Simulation summary

Compound  Symmetry  Case  Theory  Remark  Result
Mo1 Re1 S4  P-3m1  -  LDA  doubtful: it includes the strain energy of another functional's geometry  enthalpy of formation -0.76 eV/atom
Ba1 P2 Pd2  I4/mmm  initially I4/mmm  rev-vdW-DF2  -  lowest q = 0 optical phonon frequency ν_opt (minus sign if imaginary) 41.58 cm^-1